Computed values

La₅S₃SeTl in Cm, #8
functional: PBEsol
volume: 26.8 Å3/atom